First-principles data

At the HSE06 with spin–orbit coupling level, MgCd4Te5 (R3m) shows a Seebeck coefficient along a at zero doping and T = 900 K of -547 uV/K.